DFT results

According to r²SCAN+rVV10, BiIn2AlS6 in C2/c has an elastic constant C$_{46}$ of 5.4 GPa. At the DFT-r2SCAN level, Ni4Pd15Au in P4/mmm shows an electronic density of states N(E$_{F}$) with SO coupling of 1.04 per eV per atom.